| Compound | System | Theory | Remark | ⁷¹Ga quadrupolar coupling constant C_Q [MHz] |
|---|---|---|---|---|
| amorphous-phase InGaZnO₄ | Ga atom (bonded to 4 O; 3.54 Å from the defect) at an O vacancy holding one H (charge +1; as H on metal; the missing O was bonded to 1 In, 2 Ga and 1 Zn; nearest metals Zn at 2.0 Å, Ga at 2.2 Å, In at 2.3 Å, Zn at 3.3 Å and Ga at 3.4 Å) | LAK on r²SCAN geometries | such values missed their lab check; a learned potential made the glass; includes a lasting rearrangement of the glass | -16.3 |